First-principles data

When BaMg5 in P6/mmm is calculated with r2SCAN, with faces that a learned potential relaxed and DFT didn't, the 5 nm particle formation energy from slabs optimized with a machine learning potential rather than DFT is 0.089 eV atom⁻¹. When Na3PbSb3Te7 in R3, #146 is calculated with HSE, the computed electronic band gap is 1.2 eV. We ran r2SCAN, averaged at 300 K on Na5BiO5 in C2/m, #12 and found that its ⟨mh*⟩ is 6.35 m_e. We ran HSE on SrSO4 in P21/c and found that its computed smallest direct band-gap energy Eg,dir is 8.13 eV. When Th3IrZn3Ga2 in P-62m is calculated with GGA-PBEsol, the ρ(300 K) is 82 μΩ cm. We ran r2SCAN+rVV10 on Li7Ba2Au in I4/mmm and found that its atomic volume is 28 Å3/atom. We ran r²SCAN on GdGeSbO6 in P312, #149 and found that its atomic volume is 12 Å3/atom. We ran r²SCAN on Li10Hf2MoN8 in P21, #4 and found that its conduction-band density of states effective mass is 2.42 m_e, its effective electron mass mn* in the direction of lowest mass is 0.65 m_e, its effective electron mass mn* in the direction of largest mass is 18.79 m_e, its vertical energy gap from the conduction band edge to the next band up is 0.09 eV, its density of states effective mass of holes mdh is 1.86 m_e and its hole effective mass in the lightest direction is 0.44 m_e.